Relaxed structures from a DFT study of SiMe3(NMe2) adsorbed on GaAs(110), with one OH on each top Ga and one H on each top As

They can include metastable forms and reference structures, such as a clean host or a free molecule. Learned potentials proposed many of the starting structures, and made any amorphous part.

A slab (As30C5Ga30H39NO12Si), relaxed in r2SCAN+rVV10 with the first 42 atoms held:
118
Lattice="11.9803 0 0 0 11.2952 0 0 0 33" pbc="T T F"
H 0.693 4.458 5.005
H 4.683 4.457 5.003
H 8.671 4.458 5
H 0.688 10.106 5.002
H 4.677 10.106 5
H 8.676 10.107 5.001
O 3.862 4.509 5.504
O 7.853 4.507 5.505
O 11.853 4.505 5.507
O 3.858 10.156 5.505
O 7.857 10.155 5.505
O 11.848 10.156 5.504
H 2.028 2.266 5.864
H 6.022 2.264 5.863
H 10.014 2.266 5.864
H 2.027 7.912 5.863
H 6.022 7.912 5.863
H 10.016 7.911 5.863
Ga 0.007 5.607 6.942
Ga 4 5.609 6.94
Ga 7.993 5.608 6.941
Ga 0.006 11.257 6.94
Ga 3.999 11.257 6.94
Ga 7.994 11.256 6.94
As 2.003 1.36 7.065
As 5.997 1.359 7.064
As 9.991 1.36 7.066
As 2.004 7.007 7.065
As 5.997 7.007 7.065
As 9.991 7.006 7.065
Ga 1.995 2.848 9.015
Ga 5.989 2.847 9.014
Ga 9.982 2.848 9.015
As 0 4.254 8.992
As 3.993 4.253 8.988
As 7.986 4.253 8.988
Ga 1.995 8.495 9.015
Ga 5.989 8.495 9.014
Ga 9.983 8.493 9.014
As -0.001 9.901 8.988
As 3.993 9.901 8.988
As 7.987 9.9 8.988
Ga 3.995 0.012 10.98
Ga 11.973 0.008 10.99
As 1.994 1.417 10.998
As 5.994 1.418 10.998
As 9.978 1.423 10.989
Ga 3.996 5.63 11.009
Ga 0.011 5.656 10.991
Ga 7.976 5.655 10.987
As 2.006 7.063 10.989
As 5.983 7.063 10.993
As 9.983 7.057 10.993
Ga 7.985 11.291 10.998
Ga 9.987 2.906 12.927
Ga 1.993 2.82 13.002
Ga 6.002 2.82 13.001
As 3.997 4.229 13.027
As 0.023 4.268 12.997
As 7.971 4.268 12.994
Ga 1.994 8.513 12.95
Ga 5.986 8.486 12.978
Ga 9.974 8.473 12.982
As 3.997 9.9 12.965
As 7.987 9.893 13.006
As 11.964 9.894 12.986
As 9.999 1.438 14.852
As 5.981 7.011 14.939
As 9.986 6.981 14.94
As 1.993 7.055 14.901
As 2.004 1.297 14.95
As 6.022 1.308 14.954
Ga 3.963 5.638 15.048
Ga 4.023 11.177 15.04
Ga 11.929 11.258 15.015
Ga 0.028 5.62 15.05
Ga 7.971 5.607 15.054
Ga 8.069 11.257 15.053
H 1.993 2.221 16.14
H 6.044 2.236 16.142
H 10.036 2.312 16.077
H 5.975 7.94 16.122
H 9.999 7.894 16.134
H 2.032 7.967 16.098
O 4.022 9.913 16.319
O 11.527 10.135 16.4
O 0.043 4.536 16.507
O 7.813 4.499 16.486
O 3.689 4.598 16.515
O 8.307 10.18 16.492
H 9.256 10.127 16.68
H 0.937 4.471 16.864
H 4.502 4.371 16.979
H 8.639 4.411 16.972
H 4.306 10.247 17.204
H 0.1 10.266 17.177
H 3.996 1.999 17.665
H 2.035 10.688 17.735
H 6.756 10.47 18.312
H 6.175 0.813 18.592
C 3.8 2.056 18.739
H 5.309 8.587 18.73
H 1.077 0.44 18.817
C 1.865 10.978 18.777
H 2.936 2.712 18.87
N 4.749 10.599 18.945
C 6.128 11.084 18.964
H 4.655 2.547 19.211
H 3.657 8.832 19.3
H 1.514 10.1 19.325
C 4.679 9.206 19.377
Si 3.463 0.373 19.468
H 6.562 11.066 19.975
H 5.025 9.071 20.412
C 3.353 0.488 21.331
H 2.543 1.156 21.636
H 4.278 0.876 21.763
H 3.158 10.807 21.781

A slab (As30C5Ga30H39NO12Si), relaxed in r2SCAN+rVV10 with the first 42 atoms held:
118
Lattice="11.9803 0 0 0 11.2952 0 0 0 33" pbc="T T F"
H 0.693 4.458 5.005
H 4.683 4.457 5.003
H 8.671 4.458 5
H 0.688 10.106 5.002
H 4.677 10.106 5
H 8.676 10.107 5.001
O 3.862 4.509 5.504
O 7.853 4.507 5.505
O 11.853 4.505 5.507
O 3.858 10.156 5.505
O 7.857 10.155 5.505
O 11.848 10.156 5.504
H 2.028 2.266 5.864
H 6.022 2.264 5.863
H 10.014 2.266 5.864
H 2.027 7.912 5.863
H 6.022 7.912 5.863
H 10.016 7.911 5.863
Ga 0.007 5.607 6.942
Ga 4 5.609 6.94
Ga 7.993 5.608 6.941
Ga 0.006 11.257 6.94
Ga 3.999 11.257 6.94
Ga 7.994 11.256 6.94
As 2.003 1.36 7.065
As 5.997 1.359 7.064
As 9.991 1.36 7.066
As 2.004 7.007 7.065
As 5.997 7.007 7.065
As 9.991 7.006 7.065
Ga 1.995 2.848 9.015
Ga 5.989 2.847 9.014
Ga 9.982 2.848 9.015
As 0 4.254 8.992
As 3.993 4.253 8.988
As 7.986 4.253 8.988
Ga 1.995 8.495 9.015
Ga 5.989 8.495 9.014
Ga 9.983 8.493 9.014
As -0.001 9.901 8.988
As 3.993 9.901 8.988
As 7.987 9.9 8.988
Ga 3.991 0.009 10.981
Ga 7.987 0.001 10.995
As 1.994 1.418 10.991
As 5.991 1.416 10.995
As 9.984 1.417 10.992
Ga 3.998 5.642 11
Ga 7.981 5.647 10.996
Ga 0.001 5.656 10.991
As 2 7.06 10.991
As 5.99 7.064 10.991
As 9.981 7.064 10.997
Ga 0 11.294 10.999
Ga 1.997 2.844 12.973
Ga 5.991 2.82 12.996
Ga 9.985 2.874 12.95
As 4.001 4.242 13.01
As 0.008 4.261 12.992
As 7.975 4.255 13.006
Ga 1.997 8.487 12.969
Ga 5.988 8.504 12.962
Ga 9.982 8.495 12.978
As 0.003 9.9 13.011
As 3.989 9.897 12.966
As 7.989 9.906 13.006
As 5.988 1.311 14.948
As 2.016 1.351 14.918
As 9.993 1.403 14.894
As 2.002 6.995 14.921
As 5.985 7.036 14.917
As 9.981 7 14.925
Ga 11.978 5.605 15.046
Ga 3.989 11.183 15.037
Ga 11.967 11.287 15.048
Ga 4.01 5.613 15.051
Ga 7.965 5.624 15.05
Ga 8.027 11.263 15.058
H 6 2.237 16.136
H 2.039 2.271 16.109
H 10.027 2.301 16.101
H 2.04 7.914 16.112
H 5.98 7.949 16.113
H 10.007 7.905 16.127
O 3.845 9.924 16.311
O 3.941 4.541 16.516
O 11.832 4.515 16.491
O 7.776 4.551 16.505
O 8.117 10.2 16.528
O 11.706 10.254 16.523
H 9.028 10.142 16.841
H 4.809 4.464 16.928
H 0.549 9.932 16.904
H 0.684 4.419 16.964
H 8.611 4.404 16.962
H 4.244 10.17 17.187
H 2.216 0.412 17.889
H 6.483 0.261 18.091
H 2.541 8.588 18.34
H 6.513 9.243 18.257
H 5.081 1.217 18.61
C 5.695 0.346 18.846
N 4.883 10.426 18.841
H 5.129 8.335 18.896
C 2.337 0.567 18.963
C 5.724 9.242 19.016
H 2.779 1.555 19.114
H 1.339 0.584 19.407
C 2.492 8.848 19.401
H 1.439 8.916 19.686
Si 3.349 10.479 19.7
H 6.184 0.522 19.815
H 2.931 8.025 19.969
H 6.208 9.212 20.004
C 3.598 10.764 21.532
H 4.094 0.423 21.726
H 4.205 9.975 21.981
H 2.64 10.781 22.058

A slab (As30C5Ga30H39NO12Si), relaxed in r2SCAN+rVV10 with the first 42 atoms held:
118
Lattice="11.9803 0 0 0 11.2952 0 0 0 33" pbc="T T F"
H 0.693 4.458 5.005
H 4.683 4.457 5.003
H 8.671 4.458 5
H 0.688 10.106 5.002
H 4.677 10.106 5
H 8.676 10.107 5.001
O 3.862 4.509 5.504
O 7.853 4.507 5.505
O 11.853 4.505 5.507
O 3.858 10.156 5.505
O 7.857 10.155 5.505
O 11.848 10.156 5.504
H 2.028 2.266 5.864
H 6.022 2.264 5.863
H 10.014 2.266 5.864
H 2.027 7.912 5.863
H 6.022 7.912 5.863
H 10.016 7.911 5.863
Ga 0.007 5.607 6.942
Ga 4 5.609 6.94
Ga 7.993 5.608 6.941
Ga 0.006 11.257 6.94
Ga 3.999 11.257 6.94
Ga 7.994 11.256 6.94
As 2.003 1.36 7.065
As 5.997 1.359 7.064
As 9.991 1.36 7.066
As 2.004 7.007 7.065
As 5.997 7.007 7.065
As 9.991 7.006 7.065
Ga 1.995 2.848 9.015
Ga 5.989 2.847 9.014
Ga 9.982 2.848 9.015
As 0 4.254 8.992
As 3.993 4.253 8.988
As 7.986 4.253 8.988
Ga 1.995 8.495 9.015
Ga 5.989 8.495 9.014
Ga 9.983 8.493 9.014
As -0.001 9.901 8.988
As 3.993 9.901 8.988
As 7.987 9.9 8.988
Ga 4.003 0.012 10.992
Ga 7.981 0.013 10.979
Ga 11.966 0.013 10.991
As 1.994 1.415 11.001
As 5.995 1.43 11.004
As 9.974 1.432 10.995
Ga 4.002 5.645 11.002
Ga 7.978 5.59 11.029
Ga 0.003 5.66 10.996
As 6.003 7.048 10.986
As 9.966 7.04 10.975
As 2.002 7.062 10.985
Ga 9.886 2.97 12.898
Ga 1.985 8.513 12.94
Ga 9.951 8.469 12.937
Ga 1.992 2.855 12.975
Ga 6.109 2.906 12.958
As 4.023 4.219 12.999
As 11.97 4.259 12.997
Ga 6.014 8.451 12.974
As 4.009 9.871 12.981
As 7.98 9.899 12.984
As 11.953 9.893 12.99
As 7.98 4.44 13.155
As 9.979 1.464 14.827
As 1.995 1.33 14.914
As 6.024 1.324 14.902
As 1.972 7.023 14.869
Ga 11.911 0.009 14.999
Ga 3.955 5.605 15.007
Ga 11.94 5.615 15.039
As 10.017 7.141 15.014
Ga 4.006 11.223 15.002
Ga 8.068 11.264 15.019
As 5.91 7.124 15.068
H 8.104 4.072 15.61
H 10.546 8.241 15.904
H 5.381 8.221 15.965
H 2.012 2.227 16.126
H 6.033 2.195 16.139
H 9.993 2.31 16.076
Ga 7.983 6.318 16.131
H 2.038 7.922 16.079
O 3.957 10.086 16.437
O 8.009 4.532 16.453
O 3.618 4.62 16.509
O 8.328 10.207 16.488
O 11.568 10.337 16.521
O 11.959 4.661 16.585
H 4.334 4.015 16.725
H 9.265 10.274 16.723
H 0.891 4.479 16.846
H 0.38 9.931 16.888
H 4.224 10.526 17.25
H 7.19 8.76 17.697
H 9.515 8.355 17.879
H 6.37 3.813 18.042
H 10.159 6.718 18.144
N 8.034 6.865 18.141
H 9.679 4.232 18.279
H 6.02 7.537 18.268
H 5.395 5.234 18.428
C 9.384 7.428 18.433
C 7.027 7.936 18.394
C 6.167 4.56 18.808
C 9.261 4.367 19.277
Si 7.741 5.431 19.271
H 7.137 8.313 19.414
H 9.477 7.649 19.501
H 8.992 3.378 19.658
H 5.756 4.07 19.695
H 10.036 4.772 19.933
C 7.499 6.161 20.98
H 6.543 6.676 21.089
H 8.293 6.842 21.292
H 7.499 5.328 21.69

A slab (As30C5Ga30H39NO12Si), relaxed in r2SCAN+rVV10 with the first 42 atoms held:
118
Lattice="11.9803 0 0 0 11.2952 0 0 0 33" pbc="T T F"
H 0.693 4.458 5.005
H 4.683 4.457 5.003
H 8.671 4.458 5
H 0.688 10.106 5.002
H 4.677 10.106 5
H 8.676 10.107 5.001
O 3.862 4.509 5.504
O 7.853 4.507 5.505
O 11.853 4.505 5.507
O 3.858 10.156 5.505
O 7.857 10.155 5.505
O 11.848 10.156 5.504
H 2.028 2.266 5.864
H 6.022 2.264 5.863
H 10.014 2.266 5.864
H 2.027 7.912 5.863
H 6.022 7.912 5.863
H 10.016 7.911 5.863
Ga 0.007 5.607 6.942
Ga 4 5.609 6.94
Ga 7.993 5.608 6.941
Ga 0.006 11.257 6.94
Ga 3.999 11.257 6.94
Ga 7.994 11.256 6.94
As 2.003 1.36 7.065
As 5.997 1.359 7.064
As 9.991 1.36 7.066
As 2.004 7.007 7.065
As 5.997 7.007 7.065
As 9.991 7.006 7.065
Ga 1.995 2.848 9.015
Ga 5.989 2.847 9.014
Ga 9.982 2.848 9.015
As 0 4.254 8.992
As 3.993 4.253 8.988
As 7.986 4.253 8.988
Ga 1.995 8.495 9.015
Ga 5.989 8.495 9.014
Ga 9.983 8.493 9.014
As -0.001 9.901 8.988
As 3.993 9.901 8.988
As 7.987 9.9 8.988
Ga 7.986 0.008 10.986
As 1.997 1.415 10.998
As 5.983 1.413 10.985
As 9.988 1.408 10.991
Ga 0.007 5.646 10.997
Ga 3.979 5.654 10.99
Ga 7.994 5.662 10.982
As 1.993 7.075 11.016
As 5.987 7.062 10.989
As 9.992 7.066 10.986
Ga 0.009 11.289 10.998
Ga 3.983 11.289 10.997
Ga 5.994 2.896 12.921
Ga 2.005 2.812 13.004
Ga 9.976 2.831 12.973
As 0.003 4.22 12.985
As 3.979 4.258 12.991
As 8.002 4.269 12.981
Ga 1.994 8.464 13.04
Ga 5.988 8.511 12.953
Ga 9.98 8.505 12.956
As 0.008 9.892 13.008
As 3.983 9.898 13.008
As 7.986 9.912 12.99
As 9.975 1.348 14.934
As 6.005 1.441 14.859
As 5.99 7.034 14.892
As 9.984 7.011 14.885
As 2.01 1.314 14.971
Ga 4.024 5.598 15.049
Ga 7.973 5.634 15.025
Ga 11.959 5.558 15.019
As 1.99 6.955 15.013
Ga 4.068 11.282 15.036
Ga 7.945 11.286 15.026
Ga 11.957 11.236 15.064
H 6.029 2.32 16.078
H 10.011 2.262 16.128
H 6.022 7.937 16.094
H 10.008 7.932 16.076
H 2.019 2.242 16.158
H 1.983 7.719 16.338
O 11.684 4.346 16.35
O 4.106 4.489 16.484
O 7.786 4.58 16.492
O 4.279 10.209 16.484
O 7.608 10.248 16.483
O 11.707 10.164 16.508
H 5.008 4.434 16.822
H 0.528 9.709 16.789
H 5.204 10.223 16.765
H 8.637 4.357 16.884
H 8.402 10.001 16.968
H 0.18 4.551 17.161
H 11.371 6.871 17.649
H 4.154 8.192 17.735
H 2.051 4.882 17.942
H 3.789 6.504 18.139
H 2.571 9.923 18.14
C 3.672 7.538 18.467
N 2.258 7.887 18.562
C 11.432 7.08 18.719
H 11.116 8.116 18.864
C 2.09 9.298 18.899
C 1.736 5.029 18.979
H 1.03 9.558 18.956
H 0.943 4.313 19.216
H 10.704 6.437 19.222
Si 1.177 6.771 19.364
H 4.202 7.661 19.425
H 2.599 4.753 19.591
H 2.549 9.55 19.868
C 1.186 7.013 21.221
H 0.819 8.003 21.502
H 2.193 6.903 21.631
H 0.548 6.275 21.713

A slab (As30C5Ga30H39NO12Si), relaxed in r2SCAN+rVV10 with the first 42 atoms held:
118
Lattice="11.9803 0 0 0 11.2952 0 0 0 33" pbc="T T F"
H 0.693 4.458 5.005
H 4.683 4.457 5.003
H 8.671 4.458 5
H 0.688 10.106 5.002
H 4.677 10.106 5
H 8.676 10.107 5.001
O 3.862 4.509 5.504
O 7.853 4.507 5.505
O 11.853 4.505 5.507
O 3.858 10.156 5.505
O 7.857 10.155 5.505
O 11.848 10.156 5.504
H 2.028 2.266 5.864
H 6.022 2.264 5.863
H 10.014 2.266 5.864
H 2.027 7.912 5.863
H 6.022 7.912 5.863
H 10.016 7.911 5.863
Ga 0.007 5.607 6.942
Ga 4 5.609 6.94
Ga 7.993 5.608 6.941
Ga 0.006 11.257 6.94
Ga 3.999 11.257 6.94
Ga 7.994 11.256 6.94
As 2.003 1.36 7.065
As 5.997 1.359 7.064
As 9.991 1.36 7.066
As 2.004 7.007 7.065
As 5.997 7.007 7.065
As 9.991 7.006 7.065
Ga 1.995 2.848 9.015
Ga 5.989 2.847 9.014
Ga 9.982 2.848 9.015
As 0 4.254 8.992
As 3.993 4.253 8.988
As 7.986 4.253 8.988
Ga 1.995 8.495 9.015
Ga 5.989 8.495 9.014
Ga 9.983 8.493 9.014
As -0.001 9.901 8.988
As 3.993 9.901 8.988
As 7.987 9.9 8.988
Ga 4.024 0.004 10.993
Ga 11.972 0.026 10.973
As 2.008 1.407 10.983
As 5.997 1.434 11.012
As 9.966 1.415 10.983
Ga 4 5.637 11.002
Ga 7.976 5.636 11.006
Ga -0.001 5.67 10.983
As 2.007 7.067 10.988
As 5.988 7.058 10.997
As 9.971 7.063 10.996
Ga 7.965 11.284 11.001
Ga 9.976 2.859 12.947
Ga 2.006 8.578 12.904
Ga 2.003 2.842 12.954
As 0.006 4.248 12.97
As 4.015 4.219 12.995
As 7.96 4.225 13.007
Ga 5.986 8.467 12.992
Ga 9.977 8.514 12.961
As 4.024 9.924 13.014
As 7.969 9.899 13.022
As 11.966 9.926 12.97
Ga 5.99 2.739 13.099
As 1.993 7.108 14.831
As 2.011 1.339 14.883
As 9.952 1.353 14.866
As 10.005 7.001 14.905
Ga 7.842 0.045 15.027
Ga 4.11 0.051 15.037
Ga 0.064 5.642 14.973
Ga 3.896 5.599 15.007
Ga 8.018 5.576 15.046
As 5.971 6.924 14.956
Ga 11.962 11.28 15.011
As 5.984 1.566 15.221
H 1.984 2.272 16.068
H 9.997 2.282 16.057
H 10.044 7.886 16.124
H 2.021 7.966 16.068
H 6.006 7.83 16.163
H 0.039 3.733 16.364
O 0.357 4.634 16.483
O 3.527 4.622 16.51
O 7.971 10.249 16.495
O 3.784 10.33 16.539
O 11.789 10.261 16.512
H 2.564 4.635 16.634
O 8.127 4.582 16.583
H 8.883 9.978 16.646
H 4.54 9.778 16.761
H 0.669 9.974 16.835
H 9.033 4.606 16.909
H 5.775 2.39 17.391
H 8.327 1.991 17.644
H 3.509 2.838 17.939
H 3.971 1.122 18.108
H 5.018 4.535 18.059
H 6.456 10.687 18.067
N 5.528 2.526 18.403
H 6.734 4.262 18.445
C 4.097 2.125 18.515
C 8.371 1.875 18.73
C 5.711 3.98 18.691
H 9.076 1.069 18.945
C 6.206 10.989 19.087
H 8.764 2.803 19.151
H 5.154 10.788 19.292
Si 6.691 1.451 19.381
H 3.798 2.149 19.564
H 5.489 4.161 19.742
H 6.805 10.358 19.752
C 6.451 1.946 21.161
H 6.789 2.962 21.366
H 5.414 1.852 21.488
H 7.045 1.273 21.785

A slab (As30C5Ga30H39NO12Si), relaxed in r2SCAN+rVV10 with the first 42 atoms held:
118
Lattice="11.9803 0 0 0 11.2952 0 0 0 33" pbc="T T F"
H 0.693 4.458 5.005
H 4.683 4.457 5.003
H 8.671 4.458 5
H 0.688 10.106 5.002
H 4.677 10.106 5
H 8.676 10.107 5.001
O 3.862 4.509 5.504
O 7.853 4.507 5.505
O 11.853 4.505 5.507
O 3.858 10.156 5.505
O 7.857 10.155 5.505
O 11.848 10.156 5.504
H 2.028 2.266 5.864
H 6.022 2.264 5.863
H 10.014 2.266 5.864
H 2.027 7.912 5.863
H 6.022 7.912 5.863
H 10.016 7.911 5.863
Ga 0.007 5.607 6.942
Ga 4 5.609 6.94
Ga 7.993 5.608 6.941
Ga 0.006 11.257 6.94
Ga 3.999 11.257 6.94
Ga 7.994 11.256 6.94
As 2.003 1.36 7.065
As 5.997 1.359 7.064
As 9.991 1.36 7.066
As 2.004 7.007 7.065
As 5.997 7.007 7.065
As 9.991 7.006 7.065
Ga 1.995 2.848 9.015
Ga 5.989 2.847 9.014
Ga 9.982 2.848 9.015
As 0 4.254 8.992
As 3.993 4.253 8.988
As 7.986 4.253 8.988
Ga 1.995 8.495 9.015
Ga 5.989 8.495 9.014
Ga 9.983 8.493 9.014
As -0.001 9.901 8.988
As 3.993 9.901 8.988
As 7.987 9.9 8.988
Ga 3.974 0.016 10.973
Ga 7.997 0.019 10.994
As 1.986 1.427 11
As 5.981 1.418 11.001
As 9.996 1.429 10.998
Ga 3.978 5.629 11.015
Ga 7.984 5.649 10.992
Ga 0.015 5.652 10.991
As 5.983 7.048 10.962
As 2.001 7.065 11.003
As 9.985 7.056 10.993
Ga 0.003 11.287 11.001
Ga 10.012 2.908 12.945
Ga 5.994 8.539 12.876
As 3.955 9.864 12.925
Ga 5.964 2.845 12.987
Ga 1.99 2.852 12.989
As 7.971 4.244 13.003
As 0.026 4.299 13.018
Ga 9.982 8.467 12.987
As 0.017 9.851 12.983
As 8.005 9.91 12.998
As 3.977 4.275 13.071
Ga 1.989 8.366 13.081
As 5.942 7.067 14.786
As 1.982 1.301 14.921
As 5.988 1.3 14.935
As 10 1.416 14.876
As 9.992 6.953 14.927
Ga 7.912 5.665 15
Ga 3.989 11.192 14.952
Ga 11.92 11.219 15.003
Ga 8.042 11.265 15.048
Ga 0.15 5.695 15.06
Ga 3.852 5.764 15.073
As 1.976 7.281 15.26
H 6.052 8.065 15.907
H 2.022 2.183 16.143
H 5.957 2.211 16.136
H 10.062 2.284 16.107
H 9.939 7.894 16.106
H 3.272 9.327 16.162
O 0.008 4.497 16.436
O 3.945 9.996 16.382
O 7.532 4.737 16.535
H 0.157 9.403 16.479
O 11.609 10.211 16.496
O 4.111 4.805 16.617
O 8.185 10.286 16.589
H 5.036 4.529 16.679
H 9.128 10.149 16.762
H 8.292 4.249 16.868
H 0.806 4.505 16.974
H 4.878 9.065 17.496
H 5.077 0.716 17.926
H 6.573 7.277 17.928
H 4.323 6.746 18.027
H 7.16 8.944 18.121
H 6.64 11.249 18.233
H 3.103 7.944 18.502
C 6.487 8.186 18.523
N 5.083 8.686 18.456
H 2.538 10.497 18.586
C 5.705 0.276 18.702
C 4.111 7.583 18.696
H 5.942 1.059 19.427
Si 4.795 10.187 19.522
H 6.731 7.954 19.558
C 2.964 10.459 19.591
H 4.195 7.249 19.731
H 2.772 0.13 20.065
H 2.436 9.698 20.169
H 6.579 9.725 21.2
C 5.489 9.758 21.196
H 5.112 8.807 21.581
H 5.184 10.533 21.904

A slab (As30C5Ga30H39NO12Si), relaxed in r2SCAN+rVV10 with the first 42 atoms held:
118
Lattice="11.9803 0 0 0 11.2952 0 0 0 33" pbc="T T F"
H 0.693 4.458 5.005
H 4.683 4.457 5.003
H 8.671 4.458 5
H 0.688 10.106 5.002
H 4.677 10.106 5
H 8.676 10.107 5.001
O 3.862 4.509 5.504
O 7.853 4.507 5.505
O 11.853 4.505 5.507
O 3.858 10.156 5.505
O 7.857 10.155 5.505
O 11.848 10.156 5.504
H 2.028 2.266 5.864
H 6.022 2.264 5.863
H 10.014 2.266 5.864
H 2.027 7.912 5.863
H 6.022 7.912 5.863
H 10.016 7.911 5.863
Ga 0.007 5.607 6.942
Ga 4 5.609 6.94
Ga 7.993 5.608 6.941
Ga 0.006 11.257 6.94
Ga 3.999 11.257 6.94
Ga 7.994 11.256 6.94
As 2.003 1.36 7.065
As 5.997 1.359 7.064
As 9.991 1.36 7.066
As 2.004 7.007 7.065
As 5.997 7.007 7.065
As 9.991 7.006 7.065
Ga 1.995 2.848 9.015
Ga 5.989 2.847 9.014
Ga 9.982 2.848 9.015
As 0 4.254 8.992
As 3.993 4.253 8.988
As 7.986 4.253 8.988
Ga 1.995 8.495 9.015
Ga 5.989 8.495 9.014
Ga 9.983 8.493 9.014
As -0.001 9.901 8.988
As 3.993 9.901 8.988
As 7.987 9.9 8.988
Ga 0.007 0.02 10.979
Ga 7.96 0.011 10.98
As 2.007 1.413 10.996
As 5.983 1.432 11.011
As 9.976 1.415 10.979
Ga 3.995 5.625 11.008
Ga 7.969 5.648 10.997
Ga 0.014 5.669 10.988
As 2.012 7.071 11
As 5.98 7.059 10.991
As 9.976 7.062 10.991
Ga 4.009 11.288 10.998
Ga 9.978 2.925 12.893
Ga 9.968 8.554 12.924
Ga 1.998 2.797 13.011
As 4.007 4.193 12.994
As 7.942 4.246 12.991
As 0.027 4.258 12.98
Ga 2.011 8.516 12.971
Ga 5.991 8.462 12.985
As 0.005 9.915 12.987
As 4.017 9.902 13.021
As 7.955 9.922 12.99
Ga 5.993 2.727 13.102
As 9.941 1.465 14.81
As 9.958 7.06 14.847
Ga 7.874 0.135 14.927
As 5.991 6.936 14.94
As 1.985 6.977 14.907
Ga 4.204 0.014 15.044
Ga 11.878 0.028 14.991
As 2.023 1.265 14.952
Ga 3.968 5.537 15.03
Ga 11.911 5.63 15.003
Ga 8.031 5.57 15.055
As 5.995 1.615 15.267
H 9.968 2.37 16.013
H 2.001 2.224 16.119
H 1.988 7.852 16.144
H 5.962 7.862 16.131
H 9.983 7.917 16.087
H 3.724 9.371 16.311
H 9.252 10.219 16.435
O 8.286 10.341 16.409
O 3.755 4.525 16.523
O 11.62 4.677 16.531
O 4.227 10.171 16.493
O 11.374 10.325 16.466
H 4.431 3.837 16.564
O 8.272 4.594 16.57
H 11.956 9.575 16.627
H 0.438 4.237 16.843
H 9.219 4.573 16.77
H 7.766 10.964 17.686
H 7.616 8.308 17.977
H 5.791 1.107 18.058
H 7.903 2.039 18.109
H 5.497 10.698 18.387
H 10.266 9.998 18.631
N 7.501 0.044 18.677
C 6.035 0.285 18.731
H 9.316 1.124 18.676
C 8.257 1.312 18.843
C 7.279 8.429 19.009
H 6.189 8.465 19.003
H 7.58 7.539 19.567
H 5.744 0.549 19.749
Si 8.047 9.941 19.749
C 9.899 9.919 19.659
H 8.106 1.71 19.847
H 10.265 8.973 20.066
H 10.354 10.724 20.24
H 6.351 10.238 21.548
C 7.437 10.307 21.47
H 7.746 0 21.817
H 7.862 9.575 22.161

A slab (As30Ga30H24O12), relaxed in r2SCAN+rVV10 with the first 42 atoms held:
96
Lattice="11.9803 0 0 0 11.2952 0 0 0 29" pbc="T T F"
H 0.693 4.458 5.005
H 4.683 4.457 5.003
H 8.671 4.458 5
H 0.688 10.106 5.002
H 4.677 10.106 5
H 8.676 10.107 5.001
O 3.862 4.509 5.504
O 7.853 4.507 5.505
O 11.853 4.505 5.507
O 3.858 10.156 5.505
O 7.857 10.155 5.505
O 11.848 10.156 5.504
H 2.028 2.266 5.864
H 6.022 2.264 5.863
H 10.014 2.266 5.864
H 2.027 7.912 5.863
H 6.022 7.912 5.863
H 10.016 7.911 5.863
Ga 0.007 5.607 6.942
Ga 4 5.609 6.94
Ga 7.993 5.608 6.941
Ga 0.006 11.257 6.94
Ga 3.999 11.257 6.94
Ga 7.994 11.256 6.94
As 2.003 1.36 7.065
As 5.997 1.359 7.064
As 9.991 1.36 7.066
As 2.004 7.007 7.065
As 5.997 7.007 7.065
As 9.991 7.006 7.065
Ga 1.995 2.848 9.015
Ga 5.989 2.847 9.014
Ga 9.982 2.848 9.015
As 0 4.254 8.992
As 3.993 4.253 8.988
As 7.986 4.253 8.988
Ga 1.995 8.495 9.015
Ga 5.989 8.495 9.014
Ga 9.983 8.493 9.014
As -0.001 9.901 8.988
As 3.993 9.901 8.988
As 7.987 9.9 8.988
Ga 3.992 0.002 10.993
Ga 7.985 0.002 10.992
Ga 11.979 0.003 10.992
As 1.996 1.417 10.994
As 5.989 1.416 10.993
As 9.982 1.416 10.993
Ga 3.993 5.65 10.992
Ga 7.986 5.65 10.992
Ga -0.001 5.65 10.996
As 1.996 7.064 10.994
As 5.989 7.064 10.993
As 9.983 7.064 10.994
Ga 2 2.847 12.973
Ga 5.992 2.849 12.971
Ga 9.986 2.847 12.973
As 0.001 4.253 13
As 3.994 4.253 12.997
As 7.988 4.253 12.997
Ga 1.992 8.494 12.973
Ga 5.984 8.495 12.972
Ga 9.978 8.496 12.971
As 3.99 9.901 12.999
As 7.983 9.901 12.996
As 11.978 9.9 12.996
As 1.996 1.358 14.922
As 5.991 1.362 14.92
As 9.983 1.357 14.922
As 1.993 7.005 14.923
As 5.987 7.007 14.921
As 9.978 7.01 14.92
Ga 3.992 5.608 15.045
Ga 7.984 5.609 15.044
Ga 11.975 5.611 15.047
Ga 3.994 11.258 15.047
Ga 7.983 11.255 15.045
Ga 11.979 11.254 15.045
H 2.014 2.263 16.124
H 6.012 2.267 16.122
H 10.004 2.263 16.124
H 1.976 7.911 16.124
H 5.968 7.912 16.123
H 9.959 7.914 16.123
O 3.861 4.503 16.479
O 7.852 4.507 16.48
O 11.828 4.515 16.487
O 0.133 10.15 16.478
O 4.136 10.161 16.485
O 8.111 10.151 16.478
H 0.669 4.454 16.986
H 4.681 4.459 16.982
H 8.674 4.457 16.978
H 3.314 10.102 16.982
H 7.289 10.107 16.978
H 11.295 10.105 16.984
